Task: estimate the rev-vdW-DF2 result for the reaction W((CH3)3CN)2(N(CH3)2)2(g) → W(s) + 3/2 CH3C(CH2)CH3(g) + 2 CH3NCH2(g) + 2 HCN(g) + 3 H2(g) (remark: this method missed its lab check, putting depositions too far uphill).
Answer: electronic reaction energy ΔE_r 7.47 eV, reaction free energy at 200 °C with each gas at 1 bar 1.12 eV, reaction free energy at 300 °C with each gas at 1 bar 0.01 eV and reaction free energy at 400 °C with each gas at 1 bar -1.10 eV

Q: What does HSE06 on r2SCAN+rVV10 geometries give for a freestanding HfO2 membrane with (010) faces and 2 cation layers, derived from the monoclinic P21/c polymorph (unpassivated) (remark: not checked against measurements; it may have no barrier to the lower form; only metastable; the k-mesh can miss a band edge)?
A: The χ (bulk CBM, two-surface average) is 2.49 eV.

Q: What does binary-encounter-Bethe (BEB) theory on Hartree-Fock orbitals with an ωB97M-V threshold give for gaseous La(SiH3)Cl2 (name: dichloro(silyl)lanthanum) (remark: not checked against measurements; Hartree-Fock's electronic state may differ from DFT's)?
A: The Maxwellian-averaged ionization rate coefficient at an electron temperature of 2 eV is 7e-16 m³/s, the Maxwellian-averaged ionization rate coefficient at an electron temperature of 3 eV is 4.9e-15 m³/s, the Maxwellian-averaged ionization rate coefficient at an electron temperature of 5 eV is 2.9e-14 m³/s and the Maxwellian-averaged ionization rate coefficient at an electron temperature of 10 eV is 1.3e-13 m³/s.

Q: What does r2SCAN+rVV10 give for the reaction P-O + H2O → P-OH + H-O of one molecule with one P-O bond in phosphosilicate glass with one P to eight Si (modelled as Si32P4O74) (at one 1.57 Å bond picked as typical, with the attacked P bonded to 4 O, and the leaving O to 1 P and 1 Si at an angle of 132° to the bond) (remark: the glass is a bond-switching model)?
A: The zero-point correction ΔE_ZPE for the intact molecule adjacent to the bond before reaction (vs. isolated molecule and pristine glass) is 0.09 eV and the ZPE correction to ΔE_rxn (relative to the separated gas molecule and glass) is 0.10 eV.

Task: estimate the rev-vdW-DF2 result for AlF adlayer on the Mo(111) surface (cell cross-section 1.2 nm^2).
Answer: φ (coverage 0.8 nm⁻²) 4.44 eV, mean Bader charge per adsorbate at 0.8 per nm² 0.06 e, φ (coverage 3.3 nm⁻²) 4.85 eV, mean Bader charge per adsorbate at 3.3 per nm² 0.13 e, φ (coverage 5.8 nm⁻²) 5.32 eV and mean Bader charge per adsorbate at 5.8 per nm² 0.32 e

Q: What does HSE06 on r2SCAN geometries give for an O atom (neighbours Ga at 1.84 Å (which has 4 O), Ga at 1.91 Å (3 O), Ga at 1.91 Å (5 O); 2.94 Å from the defect) at an O vacancy (charge +1; the missing O was bonded to 3 Ga; nearest metals Ga at 1.7 Å, Ga at 2.3 Å, Ga at 3.1 Å, Ga at 3.3 Å and Ga at 3.6 Å) in Ga2O3 in the amorphous state (remark: not checked against measurements; a learned potential made the glass; this form is never the stable one in HSE06)?
A: The one-third of the trace of the ¹⁷O hyperfine tensor is -60.6 MHz, the ¹⁷O hyperfine tensor eigenvalue closest to zero is -50.4 MHz, the principal value of A(¹⁷O) with the second-largest magnitude is -51.1 MHz and the largest-magnitude principal value of the ¹⁷O hyperfine tensor is -80.2 MHz.

Task: estimate the PBEsol (partly with r2SCAN force constants) + T-matrix and Boltzmann transport result for B on Si's site in 4H-SiC [P63mc] (4H polytype, hexagonal (h) Si site, charge -1, no free-carrier scattering, 1e20 defects/cm³, averaged over directions) (remark: the same calculation in r2SCAN missed its lab check on dopants that give free carriers; the defect's scattering is probably a little low).
Answer: LTC at 300 K with the defect modelled solely by changes in interatomic force constants 385 W/m·K

Task: estimate the r2SCAN+rVV10 result for wurtzite AlN with Mg on 16.7% of the cation sites and Zr on 16.7% of the cation sites ((0001) film at +2% biaxial strain, one quasi-random Al32Mg8Zr8N48 cell).
Answer: effective coordination number around Al 3.9, average length of bonds to Al 1.917 Å, effective coordination number around Mg 4.0, average length of bonds to Mg 2.084 Å, effective coordination number around Zr 4.0 and average length of bonds to Zr 2.080 Å

Task: estimate the scalar-relativistic r2SCAN result for a free pair of neutral germanium and krypton atoms (lowest electronic state obtained, classical binary collision, repulsive part of the potential only, krypton on germanium at rest, incident energy in the lab frame) (remark: not checked against measurements).
Answer: S_n(E = 215 eV) 462 eV Å², S_n(E = 646 eV) 829 eV Å², S_n(E = 2154 eV) 1510 eV Å² and S_n(E = 6461 eV) 2370 eV Å²

Q: What does B3LYP-D4/C-PCM with no outer waters give for aqueous [Ta(C2O4)(OH)4]⁻ (distorted octahedral, singlet, ligand bound by 2 carboxyl O; ligand, in any protonation state: oxalate)?
A: The minimum Ta–O_carboxyl bond distance is 2.127 Å, the d_max(Ta–O_carboxyl) is 2.175 Å, the smallest Ta–O bond length to a hydroxido ligand is 1.918 Å and the max. tantalum–hydroxide bond length r(Ta–OH) is 1.955 Å.

Q: What does rev-vdW-DF2//r2SCAN+rVV10 give for the reaction HfI4 → HfI3* + I* at a full inhibitor layer of trimethoxy(propyl)silane (bound by Si(nPr)(OMe)3 → SiC6H15O3* + ½ H2; 1.9 per nm²), less one molecule per cell, on bare (0001) face of ruthenium (simulation cell cross-section 1.57 nm²) (remark: not checked against measurements; an unconfirmed saddle)?
A: The transition-state energy relative to the separated reactants is -4.40 eV, the transition-state energy relative to the adsorbed state is 0.15 eV and the increase in TS energy caused by the inhibitor, relative to the uninhibited surface, each at its best site is 0.54 eV.

Q: What does scalar-relativistic MP2 give for an isolated pair of neutral Al and Co atoms (lowest electronic state found, relative to the separate atoms) (remark: not checked against measurements)?
A: The E_int at R = 1 Å is 52.01 eV and the E_int at R = 2 Å is -1.244 eV.

Task: estimate the r2SCAN+rVV10 result for O3 on fully dehydroxylated α-quartz SiO2(0001), closed by siloxane bridges (coverage 0.70 × 10¹⁴ cm⁻², molecular state).
Answer: energy cost of deforming the surface to its adsorbed geometry 0.00 eV, deformation energy of the adsorbate 0.00 eV, interaction energy of the strained adsorbate and surface in the distortion/interaction analysis -0.24 eV, dispersion component of the adsorption energy from the nonlocal correlation functional -0.12 eV, change in zero-point vibrational energy on adsorption 0.03 eV and highest-frequency harmonic mode of the adsorbate 1241 1/cm

Task: estimate the HSE06 on r2SCAN geometries result for an ordered alloy with Y on 1 of 8 Ga sites in GaAs [F-43m] (neutral Ga7YAs8 cell of symmetry F-43m, in tension along [111], other stresses relaxed) (remark: not checked against measurements; a rough estimate, from a coarse k-mesh; earlier instabilities weren't tested).
Answer: estimated ideal tensile strength σ_ideal at the r2SCAN peak-stress strain 8.43 GPa

Q: What does B2GP-PLYP-D3(BJ)//ωB97X-D3(BJ) give for dissociative electron attachment to gas-phase CFBr2I yielding Br⁻ and CFBrI (remark: not checked against measurements)?
A: The reaction threshold energy from thermochemistry at 0 K is -0.79 eV.

Q: What does transition-state theory on rev-vdW-DF2//r2SCAN+rVV10 give for the reaction SnCl2(g) → SnCl2* (addition to dangling bonds; the Sn atom bridges the two sites) at two bonded surface atoms (bare Si and bare Si) on hydrogen-passivated silicon (110) surface outside the reaction site (periodic surface cell, 1.25 nm²) (remark: r2SCAN+rVV10 missed its lab check on barriers; a barrierless path may exist; a lower path may exist)?
A: The log10 r (r in s⁻¹ per free site), from the gas phase at 1 Torr and 800 °C is 4.2, the log10 r (r in s⁻¹ per free site), from the gas phase at 1 Torr and 1000 °C is 3.8, the common logarithm of the rate constant in s⁻¹ for the adsorbed reactant to cross the barrier at 400 °C is 10.8, the common logarithm of the rate constant in s⁻¹ for the adsorbed reactant to cross the barrier at 600 °C is 11.2, the common logarithm of the rate constant in s⁻¹ for the adsorbed reactant to cross the barrier at 800 °C is 11.4 and the common logarithm of the rate constant in s⁻¹ for the adsorbed reactant to cross the barrier at 1000 °C is 11.6.

Task: estimate the ωB97M-V//ωB97X-D3(BJ) result for the gas-phase dissociation InMeF(dmp)⁻ (rearranged) → InF(dmp)⁻ + CH3 (dmp: 3-dimethylaminopropyl) (remark: not checked against measurements; the ion is at best metastable; a dipole-bound anion wouldn't show in this basis).
Answer: ΔE of dissociation at 0 K 1.19 eV

Q: What does r²SCAN give for interstitial O in a-InGaZnO4 at a reduced density of 4.75 g/cm³ (peroxo site, q = 0 geometry: d(O–Zn) = 1.92 Å, d(O–In) = 2.20 Å, d(O′–In) = 2.14 and 2.31 Å) (remark: a learned potential made the glass; not checked against measurements, and a related check on crystals missed; a single hole may be bound too weakly; one site in one model; includes a lasting rearrangement of the glass)?
A: The U_eff is -0.66 eV.

Task: estimate the HSE06 on r2SCAN geometries result for an O atom (bonded to 3 In and 1 Ga at 1.90 to 2.45 Å) in amorphous In-Ga mixed oxide with a molar In-to-Ga ratio of 2:1 (quenched, defect-free, sample ID 2) (remark: such values missed their lab check; a learned potential made the glass).
Answer: NQCC C_Q for ¹⁷O 1.59 MHz

Q: What does ωB97M-V without VV10//ωB97X-D3(BJ) give for gaseous SnBrI (name: bromoiodotin)?
A: The molecular dipole moment is 2.67 D.

Task: estimate the r²SCAN result for an O atom (bonded to 1 In and 3 Zn; 2.81 Å from the defect) at an O vacancy holding one H (charge -1; as H on metal; the missing O was bonded to 1 In and 3 Zn; nearest metals Zn at 1.5 Å, Zn at 1.7 Å, Zn at 1.8 Å, Zn at 2.6 Å and Zn at 2.9 Å) in amorphous In-Zn mixed oxide with a molar In-to-Zn ratio of 1:3 (remark: not checked against measurements; a learned potential made the glass; metals trap two of the electrons, and in HSE06 such forms are almost never as stable as charge +1; without the cell's charged background, about 0.2 eV higher per unit of positive charge; with the core hole its sign may differ).
Answer: ΔE_B(O 1s, initial state) with respect to the pristine-film O average 0.07 eV and initial-state chemical shift of the O 1s XPS binding energy from the same atom's defect-free value -0.08 eV

Task: estimate the r2SCAN + T-matrix and Boltzmann transport result for an oxygen-on-nitrogen substitution in AlN (defect charge +1, conc. 1E20 cm-3, temp. 300 K, relaxation-time approx., w/o free-carrier scattering) (remark: this method missed its lab check on dopants that give free carriers; the defect's scattering is probably a little low).
Answer: phonon frequency f_50 at 50% of the accumulated κ_ph 4.8 THz and MFP below which phonons contribute 50% of the lattice thermal conductivity 360 nm

Q: What does HISS give for V_O with added N near the a-Al2O3/a-InGa3Zn2O8 interface (2.6 angstroms inside the InGa3Zn2O8 (amorphous) from interface 1) (remark: one site in one model; a metastable level in HSE06; the glass itself may hold the carrier; the same calculation in HSE06 missed its lab check)?
A: The thermodynamic transition level ε(+1/0) relative to the valence band maximum of amorphous InGa3Zn2O8 is 3.25 eV.

Task: estimate the PBEsol + Landauer transport result for Mo substituting for Si at the asymmetric 60° grain boundary (-9 3 4)/(-5 -1 20) in C11b MoSi2 (lowest arrangement found, 6.63 antisite atoms per nm²) (remark: the same calculation in r2SCAN missed its lab check on pure metals' clean boundaries; a lower structure may exist; sensitive to the cell, as the crystal has few channels).
Answer: RA 29.9 fΩ m², mean electron reflectivity seen from the (-9 3 4) grain 79.0 %, mean electron reflectivity seen from the (-5 -1 20) grain 82.8 % and G/A (Landauer) 0.02709 ×10¹⁵ S/m²